First-principles data

| formula | symmetry | system | functional | remark | formation energy [eV] |
|---|---|---|---|---|---|
| tetragonal PtPd₆Ag | P4/mmm, #123 | neutral missing palladium atom (next to 2 Ag, 8 Pd and 2 Pt), 32-atom cell, from the pure elements | HSE06 | doubtful: it includes the strain energy of another functional's geometry | 1.06 |
| trigonal GeSi₁₁ | P31m, #157 | neutral germanium-on-silicon antisite defect (site 2 of 5), 36-atom cell, Ge-rich | HSE06 | doubtful: it includes the strain energy of another functional's geometry | 0.07 |
| orthorhombic BaSrAl₄O₈ | Imm2, #44 | neutral missing oxygen atom (site 2 of 3), 28-atom cell, from the pure elements | r2SCAN | - | 6.43 |
| SnGe4 | Cm | neutral Ge vacancy (site 3 of 8), 30-atom cell, Ge-rich | HSE06 | doubtful: it includes the strain energy of another functional's geometry | 2.38 |
| trigonal CoPbO₆At | P312, #149 | neutral missing oxygen atom, 27-atom cell, from the pure elements | HSE06 | doubtful: it includes the strain energy of another functional's geometry | 0.89 |
| cubic Ta₁₅Ru | Pm3̄m, #221 | neutral missing tantalum atom (site 2 of 4), 32-atom cell, Ru-rich | MACE-MPA-0 (machine-learned potential) | - | 2.43 |
| cubic Ba₂YHfO₆ | Fm3̄m, #225 | neutral missing oxygen atom, 40-atom cell, from the pure elements | PBEsol | - | -0.16 |
| rhombohedral Pt₃Pd₅ | R3̄m, #166 | neutral platinum-on-palladium antisite defect (site 1 of 3), 32-atom cell, Pt-rich | HSE06 | doubtful: it includes the strain energy of another functional's geometry | -0.06 |
| In₇GaSe₈ | - | neutral gallium-on-selenium antisite defect (site 3 of 4) in a sheet, 32-atom cell, from the pure elements | HSE06 | doubtful: it includes the strain energy of another functional's geometry | 3.42 |
| MgZnBi | - | neutral magnesium-on-zinc antisite defect in a sheet, 24-atom cell, from the pure elements | HSE06 | doubtful: it includes the strain energy of another functional's geometry | -0.08 |
| tetragonal ScZr₉In₂ | P4/mmm, #123 | neutral missing zirconium atom (site 3 of 4), 24-atom cell, from the pure elements | r2SCAN | - | 1.82 |
| monoclinic Ga₂Si₂O₇ | C2/m, #12 | neutral hydrogen in an interstitial position, 33-atom cell, from the pure elements | PBEsol | - | 1.66 |
| rhombohedral Na₂CdSnCl₆ | R3, #146 | neutral tin-on-sodium antisite defect (site 2 of 2), 30-atom cell, from the pure elements | r2SCAN+D3(BJ) | doubtful: the cell isn't fully relaxed | 4.41 |
| orthorhombic Mg₂In₅Bi | Pbam, #55 | neutral missing indium atom (site 1 of 3), 32-atom cell, from the pure elements | LDA | doubtful: it includes the strain energy of another functional's geometry | 0.54 |
| SnBiSbTe₄ | - | neutral missing tin atom (site 2 of 2) in a sheet, 28-atom cell, from the pure elements | PET-OMat-S (machine-learned potential) | - | 0.93 |
| monoclinic Ag₃PtF₇ | Cm, #8 | neutral interstitial platinum, 33-atom cell, from the pure elements | PBEsol | - | 1.78 |
| monoclinic Cd₅STe₄ | Cm, #8 | neutral hydrogen in an interstitial position, 30-atom cell, from the pure elements | LDA | doubtful: it includes the strain energy of another functional's geometry | 0.98 |
| orthorhombic HfSnO₄ | Pmmm, #47 | neutral missing oxygen atom (next to 1 Hf and 2 Sn), 24-atom cell, from the pure elements | MACE-MPA-0+D3(BJ) (machine-learned potential) | - | 4.46 |
| monoclinic SnSi₆ | C2/m, #12 | neutral missing silicon atom (site 4 of 6), 42-atom cell, Sn-rich | PBEsol | - | 3.33 |
| SrCaPd4In2 | P-6m2 | neutral Ca-on-Sr antisite, 32-atom cell, from the pure elements | r2SCAN+SOC | doubtful: it includes the strain energy of another functional's geometry | 0.02 |
| CdSnSe2 | P-1 | neutral Cd vacancy (site 1 of 2), 24-atom cell, from the pure elements | rev-vdW-DF2 | doubtful: it includes the strain energy of another functional's geometry | 1.15 |
| ScIn2AlN4 | P2/m | neutral In vacancy (site 1 of 2), 32-atom cell, from the pure elements | r2SCAN | doubtful | 3.61 |
| orthorhombic Mg₅La₆Ag | Cmmm, #65 | neutral silver-on-lanthanum antisite defect (14-fold site), 36-atom cell, from the pure elements | r2SCAN | - | 1.08 |
| tetragonal Sr₂AgGa₃Ge₄ | P4̄m2, #115 | neutral interstitial gallium, 30-atom cell, from the pure elements | PBEsol | - | 1.58 |